Computed values

## YZr2Zn9 (R-3m)
HSE06 results
density of states N(E) averaged over approximately E<sub>F</sub> ± 0.4 eV: 0.540 states/eV per atom

## CoCsCl<sub>3</sub> (P6<sub>3</sub>/mmc), Ag-on-Co substitution, 1-in-6 replacement
WC results
density of states N(E) averaged over approximately E<sub>F</sub> ± 0.4 eV: 0.654 states/eV per atom
spin polarization near E<sub>F</sub>: -73.15 %
total spin magnetic moment of the cell: 16 μB
maximum site-projected spin moment: 2.520 μB

## SnPd<sub>5</sub>Si (P4/mmm), Ge-on-Si substitution, 1-in-4 replacement
HSE06 results
density of states N(E) averaged over approximately E<sub>F</sub> ± 0.4 eV: 0.159 states/eV per atom

## r-Al<sub>2</sub>Ti
HISS results
density of states N(E) averaged over approximately E<sub>F</sub> ± 0.4 eV: 0.309 states/eV per atom

## Ni<sub>2</sub>V (C2/m)
LDA results
density of states N(E) averaged over approximately E<sub>F</sub> ± 0.4 eV: 0.873 states/eV per atom

## In<sub>3</sub>NiPt<sub>2</sub>La<sub>3</sub> (P31m)
r2SCAN+rVV10 results
density of states N(E) averaged over approximately E<sub>F</sub> ± 0.4 eV: 0.638 states/eV per atom

## AlPt<sub>6</sub>Ta (P4/mmm), neutral Al vacancy defect, 32 atoms/cell
PBEsol results
density of states N(E) averaged over approximately E<sub>F</sub> ± 0.4 eV: 0.431 states/eV per atom

## Al<sub>4</sub>CuMo (I4/mmm)
r2SCAN results
density of states N(E) averaged over approximately E<sub>F</sub> ± 0.4 eV: 0.162 states/eV per atom